Calculated properties

scheelite calcium tungstate (001)/triclinic HZO (001) [baddeleyite (001)] was studied in r²SCAN+rVV10, where its interface separation energy equals 2.20 J m⁻², its shortest nearest-neighbour distance across the interface equals 2.21 Å and its interface dipole potential step ΔV equals -0.240 eV.
cubic boron arsenide (100)/cubic osmium monosilicide (100), fit 2 was studied in r²SCAN+rVV10, where its interface separation energy equals 2.83 J m⁻² and its shortest nearest-neighbour distance across the interface equals 2.33 Å.
Pm-3m KMgF3(100) on F-43m CdS(110) was studied in r²SCAN+rVV10, where its interface separation energy equals 0.447 J m⁻², its shortest nearest-neighbour distance across the interface equals 2.42 Å and its interface dipole potential step ΔV equals -0.781 eV.
orthorhombic platinum monogermanide (001)/hexagonal silicon nitride (10-10) was studied in r²SCAN+rVV10 (remark: this method failed a lab check: work of separation), where its interface separation energy equals 2.09 J m⁻².